the reaction SiH3N(CH3)2* → SiH2N(CH3)2* + H* on Si-terminated HfSi(210) (axes b < c < a)
functional: harmonic transition-state theory on optB88-vdW//rev-vdW-DF2
remark: the same calculation in rev-vdW-DF2 missed its lab check on barriers
lg(k_fwd/s⁻¹) at 200 °C: 12.6
lg(k_fwd/s⁻¹) at 300 °C: 12.7
lg(k_fwd/s⁻¹) at 400 °C: 12.8
300 °C reverse rate constant per site at unit coverages, log10(k/s⁻¹): 10.8
log10 of the reaction probability per gas-surface collision at 300 °C: 0.0